MS2 predicts that cubic ordered Cs₀.₂₅Na₀.₇₅I (Pm3̄m) (remark: doubtful: it includes the strain energy of another functional's geometry) has an alloy formation enthalpy from the Fm3̄m parent compounds NaI and CsI of 127.5 meV/atom.